DFT results

| crystal | space group | system | theory | remark | result |
|---|---|---|---|---|---|
| amorphous phase of In-Ga-Zn-O with 3:1:2 cation stoichiometry | - | In atom (bonded to 6 O; 3.03 Å from the defect) at interstitial H (charge +1; as a hydroxyl; nearest metals Zn at 2.2 Å, Ga at 2.5 Å, Ga at 2.8 Å, Zn at 2.8 Å and In at 3.0 Å) | r2SCAN meta-GGA | such values missed their lab check, which had only other elements; a learned potential made the glass | ¹¹⁵In C_Q -287 MHz; η_Q 0.87 |
| the gas-phase dissociation GaCl3(thf)⁻ (in loosely held pieces) → GaCl2(thf) + Cl⁻ | - | thf: tetrahydrofuran | ωB97M-V//ωB97X-D3(BJ) | not checked against measurements | E_diss at 0 K 1.94 eV |
| amorphous In-Zn oxide (In:Zn = 1:1) | - | In atom (bonded to 6 O; 3.39 Å from the defect) at an O vacancy holding two H (charge 0; as two H on metals; the missing O was bonded to 4 In; nearest metals In at 2.1 Å, In at 2.1 Å, In at 2.3 Å, In at 2.5 Å and In at 3.5 Å) | r2SCAN meta-GGA | not checked against measurements; a learned potential made the glass; includes a lasting rearrangement of the glass; with the core hole its sign may differ | In 1s binding energy shift in the initial-state approximation, relative to the In mean in the pristine film 0.10 eV; initial-state ΔBE(In 1s) vs. the same atom without the defect 0.31 eV |
| CH3NHCH2 on Ir(111) | - | - | rev-vdW-DF2 | - | q_Bader(ads) 0.06 e; change in work function due to adsorption of one adsorbate per 1.03 nm² -1.12 eV; wavenumber of the stiffest harmonic adsorbate mode 3322 cm^-1 |
| C-substituted InP (F-43m, 3.12% C occupancy on the In site, 6.1×10²⁰ cm⁻³) | - | periodic array of neutral dopants, at the undoped r2SCAN+rVV10 lattice, site symmetry 3m, no spin-orbit coupling | LAK on r2SCAN geometries | not checked against measurements; another form is close in energy, and other methods may prefer it; the conduction band edge is ill-defined | doping-induced energy shift of the lowest sublevel of the split minority-spin conduction band minimum -0.383 eV; share of the minority-spin CBM spectral weight carried by the lowest split level 34 %; doping-induced shift of the second-lowest level of the split conduction band edge (minority spin) -0.194 eV; minority-spin spectral weight of the second-lowest CBM sublevel 28 %; shift on doping of the third-lowest level into which the conduction band edge splits (minority spin) 0.394 eV; spectral weight of the third-lowest level into which the conduction band edge splits (minority spin) 30 % |
| monoclinic HfO2 | - | hydrogen–zirconium defect pair (H_i–Zr_Hf), spin state with total moment 1 μB for defect charge 0 and 0 μB for defect charge -1, metastable form of the defect at charge -1 | DD-r2SCAN | one charge is never the lowest (negative U); a lower electronic state was found; such values missed their lab check | E(q = 0, R_eq of q = -1) − E(q = 0, R_eq of q = 0) 0.87 eV; dimensionless Huang–Rhys coupling constant S for the defect relaxing in charge state 0 from its charge -1 geometry 23; effective vibrational quantum ħΩ at charge 0 along the generalized coordinate Q between charge states 0 and -1 29 meV; E(q = -1, R_eq of q = 0) − E(q = -1, R_eq of q = -1) 0.70 eV; dimensionless Huang–Rhys coupling constant S for the defect relaxing in charge state -1 from its charge 0 geometry 17; effective vibrational quantum ħΩ at charge -1 along the generalized coordinate Q between charge states 0 and -1 30 meV |
| bond scission in adsorbed SiIOC(CH3)(CHC(CH3)(O)) yielding the adsorbates SiOC(CH3)(CHC(CH3)(O)) and I on the Si-terminated (011) facet of IrSi (cell edges b < a < c) | - | - | harmonic transition-state theory on rev-vdW-DF2 | this method missed its lab check on barriers | decadic logarithm of the forward rate coefficient in s⁻¹ at 200 °C 4.8; decadic logarithm of the forward rate coefficient in s⁻¹ at 300 °C 6.1; decadic logarithm of the forward rate coefficient in s⁻¹ at 400 °C 7.1; log10 of the reverse reaction rate per site in s⁻¹ at unit coverages and 300 °C 9.5 |
| TiH(NH2) on the mixed nitrogen/titanium-terminated TiN (100) surface | - | - | rev-vdW-DF2 | - | closest Ti(ads)–N(surf) contact 1.86 angstrom; shortest Ti(adsorbate)–Ti(surface) bond length 2.87 angstrom; closest H(ads)–Ti(surf) contact 1.96 angstrom; closest N(ads)–Ti(surf) contact 2.25 angstrom; intramolecular Ti–H bond length of the adsorbed species 1.89 angstrom; intramolecular Ti–N bond length of the adsorbed species 2.04 angstrom |
| Cu(100) under 3% of biaxial compression | - | - | DFT (PBEsol) | - | workfunction 4.73 eV |
| fluorine incorporated in place of oxygen in an amorphous oxide of In, Ga and Zn in the atomic ratio 1:3:6 | - | O site with Ga–O = 1.93 Å and Zn–O = 1.96, 1.99, 2.05 Å before defect formation | DD-PBE0 | a learned potential made the glass; not checked against measurements; one site in one model | (-/+) charge transition level below the CBM -0.45 eV |
| bond scission of adsorbed CH2CHCH2 that gives CH2CHCH* and H* on ruthenium (0001) | - | - | rev-vdW-DF2 | not checked against measurements | reaction energy at infinite separation of the adsorbed species -0.32 eV |
| SiO2/Si0.75Ge0.25(110) strained to Si | - | O atom (bonded to 1 H at 0.99 Å and 2 Si at 1.74 to 1.88 Å; bonded to the added H; 1.1 Å into the amorphous SiO2 from the interface) at interstitial H (charge +1; 1.3 Å into the amorphous SiO2 from the interface) in a stack | HSE06 ΔSCF | atoms' shifts narrowly missed their lab check; one small model of the interface | E_B − ⟨E_B⟩ for O 1s (average taken inside the amorphous SiO2 without the defect) 2.13 eV |
| bare W(110) surface | - | (tert-butylimido)tris(dimethylamido)tantalum adsorbed on a full inhibitor layer of (dimethylamino)trimethylsilane (bound by SiMe3(NMe2) → SiC5H14N* + ½ H2; 2.0 per nm²), simulation cell cross-section 1.48 nm² | r2SCAN+rVV10 | not checked against measurements | molecular adsorption energy (negative if bound) -0.74 eV |
| Si dangling bond (backed by two Si and one Ge) with N in place of the Si near the interface of HfO2/SiO2 on Si0.75Ge0.25(001) strained to Si | - | Si0.75Ge0.25 side, 0.5 Å from interface 1, i.e. the upper (001) face of Si0.75Ge0.25 meeting SiO2 | HSE06 hybrid DFT | one site in one model; not checked against measurements | passivation reaction energy (negative if exothermic) exchanging atoms with N2 molecules and Si (Fermi level at mid-gap of Si0.75Ge0.25) -0.09 eV |
| metal-insulator-metal stack (amorphous HfO2, TiN(001) electrodes, O excess of 5.2 atoms/nm²) | - | O atom (bonded to 1 Ti at 1.80 Å and 2 Hf at 2.08 to 2.21 Å; bonded to the added Ti; 3.9 Å into the amorphous HfO2 from the electrode's outer plane) at Ti on Hf's site (2.6 Å into the amorphous HfO2 from the electrode's outer plane) in a stack | PBEsol ΔSCF on r2SCAN geometries | atoms' shifts narrowly missed their lab check; one small model of the interface; the stack has a lower, rebuilt form; the oxide's binding energies are probably too high | oxygen 1s photoelectron binding energy E_b below the Fermi level, calibrated to one experimental reference line 529.82 eV |
| a-TiO2 with an OH site density of 4.1 sites/nm² | - | tetrakis(dimethylamido)hafnium adsorbed on a full inhibitor layer of acetylacetone (enol) (bound by Hacac + OH* → C5H7O2* + H2O; 2.0 per nm²), simulation cell cross-section 1.46 nm² | HSE06-D3(BJ)//r2SCAN+rVV10 | not checked against measurements; one patch of a glass that a learned potential made | molecular adsorption energy (negative if bound) -1.17 eV |
| the gas-phase dissociation AcOH → OAc + H | - | parent molecule: acetic acid | ωB97M-V//ωB97X-D3(BJ) | not checked against measurements | D_0 4.67 eV |
| amorphous indium-gallium oxide (3:1 In:Ga) | - | Ga atom (bonded to 5 O at 1.82 to 2.10 Å), quenched, defect-free, sample ID 4 | HSE06 on r2SCAN geometries | such values missed their lab check; a learned potential made the glass | ⁷¹Ga quadrupole coupling constant (C_Q) 16.6 MHz |
| model SiOCH: methylated a-SiO2, 2.8 Si-CH3 nm⁻², 1.4 OH nm⁻² | - | reaction O-H* + SiH3(NiPr2) → O-SiH2(NiPr2)* + H2 (SiH3(NiPr2) = (diisopropylamino)silane), 1.45 nm² supercell, gas pressure 10 Pa | transition-state theory on rev-vdW-DF2//r2SCAN+rVV10 | this method missed its lab check on sticking probabilities; one patch of a glass that a learned potential made; the slab may have a lower form; with estimated vibrations | log10 of the net turnover frequency in s⁻¹ at 150 °C, neglecting competing reactions -13.5; log10 of the net turnover frequency in s⁻¹ at 250 °C, neglecting competing reactions -11.5; log10 of the net turnover frequency in s⁻¹ at 350 °C, neglecting competing reactions -10.1; log10 of the net turnover frequency in s⁻¹ at 450 °C, neglecting competing reactions -9.1 |
| NiSi2 | Fm-3m | freestanding 0.93-nm-thick (111)-oriented thin film, 9 atomic layers, Si termination top and bottom, bulk-truncated d_12(Si–Ni) = 0.78 Å | PBEsol on rescaled r2SCAN geometries | this method missed its lab check on elements' work functions | Φ 4.52 eV |
| rock salt ZnO with Cd on 50% of the cation sites | - | stress-free, one quasi-random Zn24Cd24O48 cell | HSE06 on r2SCAN+rVV10 geometries | the same calculation in r2SCAN+rVV10 missed its lab check; an electronic state is unsure | ΔE relative to wurtzite 164.3 meV per formula unit |
| electron-attachment-induced fragmentation of vapor-phase InHFCl into InHCl⁻ and neutral F | - | - | r2SCAN-D4//ωB97X-D3(BJ) | not checked against measurements | thermochemical threshold at 0 K 2.65 eV |
| Hf0.5Zr0.5O2 in the tetragonal P42/nmc phase with 6.25% silicon substitution on the cation sublattice | - | epitaxially strained to the (001) plane of the polar phase at 0% biaxial strain, in its own lowest-energy orientation, single Hf15Zr15Si2O64 SQS | DFT-LDA | not checked against measurements; the tetragonal cell is distorted, and is tetragonal only on average | shortest edge length of the pseudo-cubic unit cell 4.979 angstrom; intermediate axis length of the pseudocubic unit cell 4.998 angstrom; longest cell edge in the pseudocubic setting 5.227 angstrom |
| Cl interstitial in amorphous In-Zn-O (In:Zn = 1:5) | - | at a site where it rests at charge -1 as a chloride ion, with Cl bonded to Zn at 2.44 Å, Zn at 2.59 Å, In at 2.72 Å, Zn at 2.78 Å, Fermi level at the conduction band minimum, against ½Cl2 | r2SCAN meta-GGA | a learned potential made the glass; not checked against measurements; one site in one model | charged-state formation energy (q = -1) -0.30 eV |